## In$_2$Mg$_2$Se$_5$ in P$\bar{3}$m1, wavelength: 670, thickness: 2000, diameter: 20, bias: 3, gap: HSE06, bands: semilocal, shift: 0.38
HSE06, with r2SCAN's spin-orbit correction and a shift set by hand results
remark: with an input set by hand
theoretical band gap in the photodiode: 1.70 eV

## Bi$_2$PbSe$_4$ in R$\bar{3}$m, wavelength: 1000, thickness: 2500, diameter: 30, bias: 5, gap: HSE06, bands: semilocal
HSE06, with r2SCAN's spin-orbit correction results
theoretical band gap in the photodiode: 0.27 eV

## SnGaInO$_5$ in P2/m
HSE06, with r2SCAN's spin-orbit correction results
theoretical band gap in the photodiode: 3.26 eV

## rock salt NaBr in Fm$\bar{3}$m
HSE06, with r2SCAN's spin-orbit correction results
theoretical band gap in the photodiode: 5.33 eV